Calculated properties

vdW-DF2 gives the Ta3W2Ru(110) surface (space group P4/mmm, No. 123) (4.5 Å thin film) (remark: doubtful) a DOS within ~0.2 eV of EF of 1.285 states/eV per atom.
GAM gives the ordered AgGaS0.5Se1.5(100) surface (space group C2, No. 5) (16.3 Å thin film) a theoretical Eg of 1.25 eV.
r²SCAN gives Cl at the Se position (ClSe) (next to 6 Pb) in PbSnSe2 (space group R-3m, No. 166) (1 of 16 replaced) (remark: doubtful) a c of 42.36 Å.
HSE06 predicts that φ-Mn3Al10 has a DOS within ~0.4 eV of EF of 0.335 states/eV per atom, a spin polarisation near the Fermi level of -20.80 % and a largest single-site spin moment (m_max) of 2.798 μB.
HSE06 predicts that MgAl2Se2Te2 (space group C2, No. 5) has a ρ of 4.009 g/cm^3, a mean NN distance of 2.495 Å, a unit cell dimension a of 8.367 Å, a cell parameter along the b axis of 11.19 Å, a c of 5.951 Å and a cell angle beta (conventional cell) of 133.1 °.
PBEsol gives the (001) surface of ThPo2Br2 (space group C2/m) (6.7 Å film) a surface energy σ of 0.07 J m-2.
r²SCAN gives Mn at the Ag position (MnAg) (3-fold site) in Ag5Bi2O6 (space group P-31m, No. 162) (1 of 15 replaced) a DOS within ~0.4 eV of EF of 0.063 states/eV per atom, a spin polarisation near the Fermi level of -0.60 % and a cell spin magnetic moment of 3 μB.
PET-MAD-S 1.6 (machine-learned potential) predicts that Sr3YZn4 (space group P4/mmm, No. 123) has a cell volume per atom of 27.2 Å3/atom.
HSE06 predicts that the NaLiTe(010) surface (space group Pnma, No. 62) (11.4 Å thin film) has a surface energy σ of 0.40 J m-2.
PBEsol predicts that Au at the Ag position (AuAg) in MgLaAg2 (space group P63/mmc, No. 194) (1 of 16 replaced) has a substitutional energy of -0.99 eV.
PBEsol gives In at the Nb position (InNb) (3-fold site) in Ba5Nb4O15 (space group P-3m1, No. 164) (1 of 4 replaced) a substitutional energy of 8.73 eV.
PBEsol gives the (100) surface of Na3H2I (space group Immm) (8.6 Å film) an electron affinity of 1.18 eV.
PET-OMat-S (machine-learned potential) predicts that a neutral vacancy on the Nb sublattice (v_{Nb}) (next to 4 Nb and 12 V) in ZrNb3V8 (space group P3m1, No. 156) (supercell size: 36 atoms, reference: pure elements) has an E_form of 4.74 eV.
LDA predicts that a neutral Pd-on-Zn antisite defect (PdZn) in Ca2Pd3Zn (space group R-3m, No. 166) (24 atoms per supercell) has a DOS within ~0.4 eV of EF of 0.366 states/eV per atom.
r²SCAN predicts that a (110) film of Ir2Co (about 9 Å thick ({100} on the underlying cubic axes), with Ni for the outermost Co) (remark: doubtful) has a work function φ of 5.34 eV.
HSE06 predicts that IrCu6 (space group P-1, No. 2) has a cell volume per atom of 12.3 Å3/atom.
PBEsol gives the Ti2ZnN(001) surface (space group Cmcm, No. 63) (6.2 Å thin film) a surface energy σ of 1.89 J m-2.
SOGGA gives the (100) surface of BaMn2Ge2 (space group I4/mmm) (4.0 Å film) a work function φ of 3.17 eV.
PBEsol gives the Hf2GaC(11-20) surface (space group R-3m, No. 166) (8.1 Å thin film) a surface energy σ of 2.59 J m-2.
r²SCAN+D3(BJ)-ATM gives a neutral Cu vacancy in CaCu3Sn4O12 (space group Im-3) (40-atom cell, from the pure elements) an E_form of 3.73 eV.
SevenNet-l3i5 (machine-learned potential) predicts that a neutral Ge-on-C antisite (next to 4 Ge) in SnGe5C2 (space group P1) (32-atom cell, from the pure elements) (remark: doubtful: it relaxed to a cell whose proportions differ from the given one's by over 8%) has an E_form of -0.96 eV.
r²SCAN predicts that In2Al5GaB2P10 (space group Cm) (remark: doubtful: it includes the strain energy of another functional's geometry) has an excess enthalpy over a mechanical mixture of R3m InGa3BP5 and R3m InAl3BP5 of 0.233 meV/atom.
HSE06 predicts that Pd substituting for Au in Ba2AuCu (space group Pmc21) (1 in 8) has a DOS within ~0.4 eV of EF of 0.549 states/eV per atom.
rVV10 gives ordered ZrTe0.25S1.75 (space group Cm, No. 8) a cell volume per atom of 24.6 Å3/atom.